Calculated properties

When Ti3FeAl3Si2 (P31m) is calculated with rMS-RPBEl, the density of states within about 0.4 eV of the Fermi level is 0.697 states/eV per atom.